Calculated properties

NbP2 (C2/m), (10-1)-oriented surface, P termination above P and Nb by DFT (r2SCAN) => surface formation energy 1.23 J/m²
Ba2LaAlTe5 (Cmc21), (010)-oriented surface, LaTe termination above Te by r2SCAN+rVV10 => surface formation energy 0.49 J/m²
TaW (C2/m), (001)-oriented surface, half a plane of Ta termination above Ta and W by DFT (r2SCAN) => surface formation energy 3.38 J/m²
CrB-type SrSi (Cmcm), (010)-oriented surface, Sr termination above Si by DFT (r2SCAN) => surface formation energy 0.45 J/m²
CaFeO3 (Pnma), (001)-oriented surface, 2 O termination above O by DFT (r2SCAN) => surface formation energy 1.05 J/m²
wurtz-stannite Cu2ZnSiS4, (230)-oriented surface, half a plane of Cu2ZnSiS4 termination above Cu2ZnSiS4 by DFT (r2SCAN) => surface formation energy 0.49 J/m²
C15 Laves phase CeIr2, (100)-oriented surface, half a plane of Ce termination above 2 Ir by DFT (r2SCAN) => surface formation energy 1.80 J/m²
orthorhombic Co2Si, (100)-oriented surface, Co termination above Co and Si by DFT (r2SCAN) => surface formation energy 2.34 J/m²